Simulation summary

RPBE//r2SCAN+rVV10 gives the etch step *RuCl2 + *Cl → RuCl3(g) (the Ru is an adatom, and takes Cl from the terrace) on RuAl(110), terrace coverage 1.0 Cl/nm² (surface unit cell of 1.00 nm²) (remark: not checked against measurements; its electronic state is in doubt; r2SCAN+rVV10's magnetism here may be an artefact; the open-shell product is less sure) an overall barrier (largest rise from any state to a later one, desorption included) of 3.66 eV. HSE06 ΔSCF on r2SCAN+rVV10 geometries gives an F atom (bonded to Ti; accepting an H bond from O; one of 2 alike) of intact adsorbed TiF4 on surface-hydroxylated m-HfO2(-111) (2.3 OH_t and 2.3 OH_br per nm²) (coverage = 0.76/nm2) (remark: its lab check passed, but had no case like this) a core-level F 1s binding energy (from the vacuum level of the adsorbate-free surface, calibrated to one measured line) of 689.79 eV. r2SCAN+rVV10 on r2SCAN geometries predicts that the recoil ejection of F from the surface of OH-terminated a-InGaZnO4, reconstructed, then dosed with HF at 0.9 nm⁻² (fluorine at a depth of 0.22 Å from the slab's highest atom, attached through 1 F–Ga bond, recoiling perpendicularly outward, 0 K, 1.16 nm² cell) (remark: not checked against measurements; a learned potential made the glass) has a frozen-atom removal energy (to take neutral F far away with every atom frozen) of 5.83 eV. rev-vdW-DF2 gives the band of the Si-O stretch of OH bonded to Si (the higher in wavenumber of 2 such; one mode per cell) on β-Si3N4(0001) surface terminated with 6.0 OH and 6.0 NH per nm² (1.5 nm² supercell) (remark: not checked against measurements) an infrared intensity (per cell, field normal to the surface) of 270 km/mol. DD-PBE0 on HSE06 geometries predicts that Mg on In's site next to interstitial F in bixbyite In2O3 (Ia-3) (charge -1, spin 1/2, on the In site with 6 O at a mean 2.18 Å, about C1 symmetry, nucleus: Mg with 6 O at 2.01 to 2.20 Å, part of the defect, 2.01 Å from the atom with the most spin) (remark: a lower, rearranged state exists) has a quadrupole coupling eQVzz/h of ²⁵Mg of -7.77 MHz and a net spin on the atom (in its Voronoi cell) of -0.004 electrons. rev-vdW-DF2 predicts that Al(acac)(CH3)2* → Al(acac)(CH3)* + CH3* on Cu(111) (acac: acetylacetonate) (remark: this method missed its lab check) has an activation barrier from the adsorbed reactant of 0.65 eV and an energy of the transition state relative to the gas-phase reactant of -0.07 eV. r²SCAN gives a Zn atom (bonded to 5 O; 2.41 Å from the defect) at interstitial H (charge +1; as a hydroxyl; nearest metals Zn at 2.2 Å, Zn at 2.4 Å, Zn at 2.4 Å, Zn at 2.5 Å and Zn at 3.2 Å) in amorphous mixed oxide of indium, gallium and zinc in the atomic proportions 2:1:3 (remark: such values missed their lab check; a learned potential made the glass; includes a lasting rearrangement of the glass) a quadrupole coupling C_Q of ⁶⁷Zn of -20.6 MHz and a field-gradient asymmetry η of 0.83. DD-r2SCAN predicts that a Be-vacancy complex in diamond (carbon) (total spin moment of 1 μB in the +1 charge state and 0 μB in the 0 charge state) (remark: such values missed their lab check) has a vertical emission energy if radiative (electron capture at charge +1) of 5.28 eV and a vertical photoionization energy (hole release from charge +1) of 0.30 eV. optB86b-vdW on r2SCAN geometries predicts that Al diffusion via vacancies in vanadium mononitride (P-6m2) (begun from Al on an N site and an N vacancy, lowest pair configuration with Al relocated to an V site) (remark: the same calculation in r2SCAN missed its lab check; a structure wasn't relaxed in its final electronic state; an upper bound) has an activation energy of diffusion at a fixed vacancy concentration of 2.14 eV. r²SCAN gives a pair made of a C substitutional on O and an Y substitutional on Zr in ordered Hf0.5Zr0.5O2 (Pc) (-1 charge state, polar o-phase, Hf and Zr ordered on alternate (001) planes, O site with O–Hf = 2.13–2.25 Å (×2) and O–Zr = 2.13–2.26 Å (×2)) a Bader charge of O (one atom 3.4 Å from the defect's centre) of -1.34 e, a Bader charge of O (one atom 3.5 Å from the defect's centre) of -1.32 e and a Bader charge of Hf (one atom 5.0 Å from the defect's centre) of 2.66 e. r2SCAN with semicore states predicts that an O atom (bonded to 1 Ga and 3 Zn at 1.88 to 2.22 Å) in amorphous Ga-Zn oxide (Ga:Zn = 1:2) (defect-free, quenched sample 6) (remark: such values missed their lab check; a learned potential made the glass) has a quadrupole coupling C_Q of ¹⁷O of -2.64 MHz. PBEsol on r2SCAN geometries gives a vanadium substitutional on Ta in TiTaN2 (I4_1/amd) (ordered alloy) (remark: not checked against measurements) a solution energy (against bulk V and bulk Ta) of 0.21 eV. HSE06 on r2SCAN+rVV10 geometries predicts that a free-standing (010) film of 6 cation layers cut from polar orthorhombic (Pca21) ZrO2 (polar axis c, with 1 NH3 taken up on each face per 27 Å² cell) (remark: not checked against measurements; the bare film is only metastable) has an energy change from the bare film (per NH3 taken up, negative if favorable) of -1.287 eV. G0W0@ωB97X-D3(BJ)//ωB97X-D3(BJ) predicts that gaseous Ru(acac)(CO) (name: (acetylacetonato)(carbonyl)ruthenium) (remark: not checked against measurements) has a binding energy of occupied level 1 (counted from the highest, with levels of like energy grouped) of 7.6 eV, a binding energy of occupied level 2 (counted from the highest, with levels of like energy grouped) of 8.0 eV, a binding energy of occupied level 3 (counted from the highest, with levels of like energy grouped) of 8.1 eV, a binding energy of occupied level 4 (counted from the highest, with levels of like energy grouped) of 8.3 eV, a binding energy of occupied level 5 (counted from the highest, with levels of like energy grouped) of 8.6 eV and a binding energy of occupied level 6 (counted from the highest, with levels of like energy grouped) of 9.2 eV. optB88-vdW//rev-vdW-DF2 predicts that the reaction ScCl3(g) + 7 SiHCl3(g) → ScSi(s) + 6 SiCl4(g) + 7/2 H2(g) (remark: this method missed its lab check, putting depositions too far uphill) has an electronic reaction energy of 0.63 eV, a reaction free energy with each gas at 1 bar (200 °C) of 0.55 eV, a reaction free energy with each gas at 1 bar (300 °C) of 0.55 eV and a reaction free energy with each gas at 1 bar (400 °C) of 0.55 eV. ωB97M-V/SMD//B3LYP-D4 predicts that the cleavage of the Si–N bond of the silicon nitride cluster model Si(NH2)2(OH)-NHSiH3 by H3PO4 in aqueous solution (associative pathway, 3 additional explicit waters, etchant concentration 1 mol/L) (remark: this method missed its lab check) has a Gibbs energy of the third intermediate relative to the separated reactants (adduct, 25 °C) of -37.9 kJ/mol, a Gibbs energy of the fourth transition state relative to the separated reactants (3 H transfers, 25 °C) of -1.9 kJ/mol, a Gibbs energy of the fourth intermediate relative to the separated reactants (adduct, 25 °C) of -51.9 kJ/mol and a Gibbs energy of the fifth transition state relative to the separated reactants (Si-N breaks, 25 °C) of -20.3 kJ/mol. r2SCAN on HSE06 geometries predicts that an Au substitutional on Sn in tetragonal rutile stannic oxide (defect charge 0, spin quantum number 1/2, local symmetry approx. C2h) has a net spin on all the Au atoms of 0.41 electrons, a net spin on all the O atoms of 0.58 electrons and a net spin on all the Sn atoms of 0.01 electrons. rev-vdW-DF2 gives F(ads) on the (Si,Ti)-terminated (210) face of TiSi (axes b < c < a, the most weakly bound atom of an adsorbed layer of 10.3 F atoms/nm² (10 per cell), with the others left on the surface, most stable site) (remark: metastable, as a structure with a displaced host atom lies lower) a vibrational frequency of F in the fixed host (lowest of three modes) of 168 cm⁻¹, a vibrational frequency of F in the fixed host (middle of three modes) of 238 cm⁻¹ and a vibrational frequency of F in the fixed host (highest of three modes) of 395 cm⁻¹. harmonic transition-state theory on optB88-vdW//rev-vdW-DF2 gives the Hf(NH2)I* fragmentation step giving HfI* + NH2* on a HfN(100) slab with an Hf/N mixed termination (remark: the same calculation in rev-vdW-DF2 missed its lab check on barriers) a log10 of the forward rate constant in s⁻¹ (200 °C) of -3.4, a log10 of the forward rate constant in s⁻¹ (300 °C) of -0.6, a log10 of the forward rate constant in s⁻¹ (400 °C) of 1.4 and a log10 of the backward rate constant in s⁻¹ (300 °C, per site at unit coverages) of 11.5. HSE06 gives an Ir substitutional on Zn in wurtzite zinc(II) oxide (charge +2, spin 1/2, about Cs symmetry, nucleus: O with 4 Zn at 1.94 to 1.98 Å, 3.93 Å from the atom with the most spin) (remark: sensitive to the k-mesh) a quadrupole coupling eQVzz/h of ¹⁷O of 0.35 MHz, a field-gradient asymmetry η of 0.55, a net spin on the atom (in its Voronoi cell) of 0.005 electrons and a net p spin on the atom (in its PAW sphere) of 0.004 electrons. r2SCAN on r2SCAN+rVV10 geometries predicts that Er on the Al site at the 180° domain boundary on the (11-20) plane in wurtzite AlN (defect in the 0 charge state, armchair inversion domain wall, 1 defect/107 Å² of wall) (remark: not checked against measurements) has a binding energy to the wall (positive if they attract) of 0.032 eV and a size of its energy difference between the two domains of 0.000 eV. LAK ΔSCF on r2SCAN geometries gives the nearest metal to an H on metal at an O vacancy holding one H (charge +1) in amorphous InZnO_x (In/Zn = 2/1) (remark: not checked against measurements; a learned potential made the glass; some sites aren't minima in HSE06; some sites include a lasting rearrangement of the glass) a scatter (1σ) of the core-level In 3d binding-energy shift (over 17 sites where that is In) of 0.26 eV. r²SCAN gives a pair made of an interstitial H atom and interstitial O in β-gallia (net magnetization 1 μB (q = 0), 0 μB (q = -1), metastable geometry for q = -1) (remark: one charge is never the lowest (negative U); such values missed their lab check) a relaxation energy (charge 0, from the geometry of charge -1) of 1.37 eV, a Huang Rhys factor (charge 0, from the geometry of charge -1) of 41, an effective phonon energy (charge 0, along the 0/-1 configuration coordinate) of 29 meV, a relaxation energy (charge -1, from the geometry of charge 0) of 1.95 eV, a Huang Rhys factor (charge -1, from the geometry of charge 0) of 49 and an effective phonon energy (charge -1, along the 0/-1 configuration coordinate) of 36 meV. r2SCAN+rVV10//rev-vdW-DF2 gives the elementary step Ni(CH3)Cl* + H* → NiCl* + CH4* on Ni(111) (remark: the same calculation in rev-vdW-DF2 missed its lab check; the saddle is only one stage's, and another may be higher; DFT didn't follow the whole path) an activation barrier from the separately adsorbed reactants of 0.61 eV. BEEF-vdW on rescaled rev-vdW-DF2 geometries predicts that subsurface interstitial C under the Al-terminated γ-TiAl(110) surface (indices of the four-atom cell, 1.5 C atoms/nm², most stable site up to 2.15 Å deep) (remark: the same calculation in rev-vdW-DF2 missed its lab check on pure metals) has an absorption energy (C taken from gaseous CH4 minus 2 H2, negative if exothermic) of 0.54 eV and an energy relative to C on the surface of -0.80 eV. PBEsol ΔSCF on r2SCAN+rVV10 geometries gives a C atom (in C8H21HfO4; bonded to 3 H and C; C-C 1.51 Å; one of 2 alike) of reacted Hf(OEt)4 (turned into C8H21HfO4 (with H from the slab, on O)) on α-cristobalite SiO2(101) with 4.9 single silanols per nm² (coverage 0.61 per nm²) (remark: not checked against measurements; other products may be lower) a core-level C 1s binding-energy shift (relative to C bonded to 3 H and C in gaseous Hf(OEt)4) of -0.02 eV. r2SCAN+rVV10 gives the reaction CdCl* + F* + HCl(g) → CdCl2* + HF(g) at a top Cd atom (originally bonded to 7 F) on (111) surface of CdF2 (surface unit cell of 1.50 nm²) (remark: not checked against measurements) a reaction energy of the ligand's uptake of -0.71 eV. r2SCAN+rVV10 predicts that the etch step SF6(g) → 2 F (each on 1 Ni) + SF4 (on 1 Ni), where the SF4 is held only through its F, with no bond from its S to the surface (SF6 breaking its S-F bond) on bare NiO(100) (1.38 nm² cell) (remark: a structure isn't fully relaxed; no Hubbard U) has a zero-point correction to the activation barrier (from the adsorbed state) of -0.15 eV and a zero-point correction to the transition-state energy (relative to the separated reactants) of -0.14 eV. a mean-field microkinetic model on optB88-vdW//rev-vdW-DF2 (worse than guessing on published processes) gives ZrSi2 grown by thermal ALD on Si-terminated ZrSi2(021) (indexed with c < a < b) from ZrBr4 and SiH3CH3 in sequence (doses: 10 Pa for 2 s then 100 Pa for 10 s, with 5 s purges) (remark: this model missed its lab check; saturation is unsure, as dense layers rebuild the surface; no growth of ZrSi2, with solid C favoured; that may be false, as this functional puts deposition too far uphill) a net Si growth per cycle (200 °C) of 0.00 atoms/nm², a net Zr growth per cycle (200 °C) of 0.00 atoms/nm², a net Si growth per cycle (400 °C) of 0.00 atoms/nm² and a net Zr growth per cycle (400 °C) of 0.00 atoms/nm². r2SCAN molecular dynamics gives the recoil ejection of Mg from the surface of initially bare MgO(100), then modified (O replaced by 2 Cl: 5.7 per nm²) (kick along the outward normal to the Mg atom, which has 6 Mg-Cl bonds to the surface and lies 1.42 Å below the highest atom, 1.41 nm² cell at 0 K, one trajectory after a recoil of 11.52 eV) a gain in potential energy (at 125.96 fs) of 9.58 eV. r²SCAN predicts that an O atom (bonded to 1 In and 2 Ga; 2.72 Å from the defect) at an O vacancy holding one H (charge -1; as H on metal; the missing O was bonded to 2 In and 1 Ga; nearest metals Ga at 1.7 Å, In at 1.8 Å, In at 2.2 Å, Ga at 3.1 Å and Ga at 3.4 Å) in amorphous mixed oxide of indium, gallium and zinc in the atomic proportions 3:2:1 (remark: not checked against measurements; a learned potential made the glass; it may ionize in a larger cell; metals trap two of the electrons, and in HSE06 such forms are almost never as stable as charge +1; without the cell's charged background, about 0.2 eV higher per unit of positive charge; with the core hole its sign may differ) has an initial-state O 1s binding-energy shift (relative to its element's mean in the defect-free film) of 0.42 eV and an initial-state O 1s binding-energy shift (relative to the same atom without the defect) of -0.11 eV. DD-r2SCAN gives a C substitutional on O in hexagonal lanthanum(III) oxide (P-3m1) (net magnetization 1 μB (q = +1), 2 μB (q = 0), metastable geometry for q = 0) (remark: one charge is never the lowest (negative U); from an extrapolated curve; such values missed their lab check) a relaxation energy (charge 0, from the geometry of charge +1) of 1.19 eV and a Huang Rhys factor (charge 0, from the geometry of charge +1) of 49.